formula & system & method & remark & result \\
\hline
amorphous Ga-Zn oxide (Ga:Zn = 1:5) & Zn atom (bonded to 4 O; to 5 O without the defect; 3.85 Å from the defect) at interstitial H (charge +1; as a hydroxyl; nearest metals Zn at 2.4 Å, Zn at 2.5 Å, Zn at 2.5 Å, Zn at 2.6 Å and Zn at 2.8 Å) & LAK on r2SCAN geometries & such values missed their lab check; a learned potential made the glass; includes a lasting rearrangement of the glass & ⁶⁷Zn NMR quadrupolar coupling parameter C_Q -15.2 MHz \\
InGaZnO4 in a low-density amorphous state at 5.53 g/cm³ & Zn atom (bonded to 4 O; 3.42 Å from the defect) at an O vacancy with one H 4.3 Å away (charge +1; as H on metal; the missing O was bonded to 3 Ga and 1 Zn; the metals nearest to the vacant site are Ga at 2.1 Å, Zn at 2.2 Å, Ga at 2.4 Å, Ga at 2.5 Å and Ga at 3.1 Å) & DFT (r2SCAN) & such values missed their lab check; a learned potential made the glass; the structure isn't a minimum in HSE06 & ⁶⁷Zn NMR quadrupolar coupling parameter C_Q -26.5 MHz; asymmetry parameter η of the electric field gradient tensor 0.67 \\
a-Ga-Zn-O (cation ratio Ga:Zn = 2:1) & Zn atom (bonded to 4 O; 3.85 Å from the defect) at an O vacancy with one H 3.0 Å away (charge -1; as H on metal; the missing O was bonded to 2 Ga and 2 Zn; the metals nearest to the vacant site are Ga at 1.1 Å, Ga at 1.7 Å, Zn at 2.5 Å, Ga at 3.2 Å and Zn at 3.4 Å) & LAK on r2SCAN geometries & such values missed their lab check; a learned potential made the glass; metals trap two of the electrons; includes a lasting rearrangement of the glass & ⁶⁷Zn NMR quadrupolar coupling parameter C_Q 38.3 MHz \\
non-crystalline In–Ga–Zn oxide with [In]:[Ga]:[Zn] = 1:3:6 & Zn atom (bonded to 5 O at 2.03 to 2.24 Å), defect-free, quenched sample 7 & DFT (r2SCAN) & such values missed their lab check; a learned potential made the glass & ⁶⁷Zn NMR quadrupolar coupling parameter C_Q 17.6 MHz; asymmetry parameter η of the electric field gradient tensor 0.46 \\
amorphous In-Zn oxide (In:Zn = 1:5) & Zn atom (bonded to 4 O; 3.73 Å from the defect) at an O vacancy holding one H (charge -1; as H on metal; the missing O was bonded to 1 In and 3 Zn; nearest metals Zn at 1.8 Å, Zn at 2.0 Å, Zn at 2.2 Å, In at 2.7 Å and Zn at 3.0 Å) & HSE06 on r2SCAN geometries & such values missed their lab check; a learned potential made the glass; it may ionize in a larger cell; metals trap two of the electrons, and in HSE06 such forms are almost never as stable as charge +1; includes a lasting rearrangement of the glass & ⁶⁷Zn NMR quadrupolar coupling parameter C_Q -25.2 MHz \\
a-Ga-Zn-O (cation ratio Ga:Zn = 1:2) & Zn atom (bonded to 4 O; 3.99 Å from the defect) at an O vacancy (charge +2; the missing O was bonded to 1 Ga and 2 Zn; nearest metals Zn at 1.9 Å, Ga at 2.2 Å, Zn at 2.6 Å, Ga at 3.2 Å and Ga at 3.9 Å) & DFT (r2SCAN) & such values missed their lab check; a learned potential made the glass; includes a lasting rearrangement of the glass & ⁶⁷Zn NMR quadrupolar coupling parameter C_Q 20.2 MHz; asymmetry parameter η of the electric field gradient tensor 0.77 \\
a-In-Zn-O (cation ratio In:Zn = 1:3) & Zn atom (bonded to 4 O; 3.96 Å from the defect) at an O vacancy (charge +2; the missing O was bonded to 2 In and 1 Zn; nearest metals In at 2.4 Å, In at 2.4 Å, Zn at 2.7 Å, Zn at 3.0 Å and Zn at 3.4 Å) & LAK on r2SCAN geometries & such values missed their lab check; a learned potential made the glass & ⁶⁷Zn NMR quadrupolar coupling parameter C_Q -21.5 MHz \\
amorphous In-Zn oxide (In:Zn = 2:1) & Zn atom (bonded to 5 O at 1.95 to 2.32 Å), defect-free, quenched sample 7 & DFT (r2SCAN) & such values missed their lab check; a learned potential made the glass & ⁶⁷Zn NMR quadrupolar coupling parameter C_Q -10.1 MHz; asymmetry parameter η of the electric field gradient tensor 0.23 \\
amorphous In-Zn oxide (In:Zn = 1:2) & Zn atom (bonded to 3 O; to 4 O without the defect; 3.49 Å from the defect) at interstitial H (charge -1; as a hydroxyl; nearest metals Zn at 2.4 Å, Zn at 2.5 Å, Zn at 2.5 Å, Zn at 2.5 Å and In at 3.1 Å) & DFT (r2SCAN) & such values missed their lab check; a learned potential made the glass; it may ionize in a larger cell; metals trap two of the electrons, and in HSE06 such forms are almost never as stable as charge +1; includes a lasting rearrangement of the glass & ⁶⁷Zn NMR quadrupolar coupling parameter C_Q -20.1 MHz; asymmetry parameter η of the electric field gradient tensor 0.35 \\
non-crystalline In–Ga–Zn oxide with [In]:[Ga]:[Zn] = 3:2:1 & Zn atom (bonded to 4 O; 3.76 Å from the defect) at an O vacancy holding one H (charge +1; as H on metal; the missing O was bonded to 1 In, 1 Ga and 1 Zn; nearest metals Ga at 1.8 Å, Zn at 1.9 Å, In at 2.3 Å, Ga at 3.2 Å and Ga at 3.5 Å) & LAK on r2SCAN geometries & such values missed their lab check; a learned potential made the glass & ⁶⁷Zn NMR quadrupolar coupling parameter C_Q -20.5 MHz \\
non-crystalline In–Ga–Zn oxide with [In]:[Ga]:[Zn] = 2:1:3 & Zn atom (bonded to 4 O; 3.56 Å from the defect) at an O vacancy holding one H (charge +1; as H on metal; the missing O was bonded to 2 In and 1 Ga; nearest metals In at 2.1 Å, In at 2.3 Å, Ga at 2.7 Å, Zn at 3.0 Å and Ga at 3.2 Å) & LAK on r2SCAN geometries & such values missed their lab check; a learned potential made the glass; includes a lasting rearrangement of the glass & ⁶⁷Zn NMR quadrupolar coupling parameter C_Q 22.6 MHz \\
amorphous In-Ga-Zn oxide (In:Ga:Zn = 1:4:1) & Zn atom (bonded to 4 O; 3.30 Å from the defect) at an O vacancy (charge 0; the missing O was bonded to 1 In and 2 Ga; nearest metals Ga at 1.3 Å, In at 1.9 Å, Ga at 2.0 Å, Zn at 3.3 Å and Ga at 3.4 Å) & HSE06 on r2SCAN geometries & such values missed their lab check; a learned potential made the glass & ⁶⁷Zn NMR quadrupolar coupling parameter C_Q -26.5 MHz \\
a-Ga-Zn-O (cation ratio Ga:Zn = 1:1) & Zn atom (bonded to 5 O; 3.90 Å from the defect) at interstitial H (charge -1; as H on metal; nearest metals Zn at 1.7 Å, Zn at 1.8 Å, Ga at 3.0 Å, Ga at 3.1 Å and Ga at 3.1 Å) & HSE06 on r2SCAN geometries & such values missed their lab check; a learned potential made the glass; usually not the lowest form at this charge; the sign means little, as η is near 1 & ⁶⁷Zn NMR quadrupolar coupling parameter C_Q -19.8 MHz \\
non-crystalline In–Ga–Zn oxide with [In]:[Ga]:[Zn] = 1:1:4 & Zn atom (bonded to 4 O at 1.96 to 2.00 Å), defect-free, quenched sample 6 & DFT (r2SCAN) & such values missed their lab check; a learned potential made the glass & ⁶⁷Zn NMR quadrupolar coupling parameter C_Q -18.7 MHz; asymmetry parameter η of the electric field gradient tensor 0.59 \\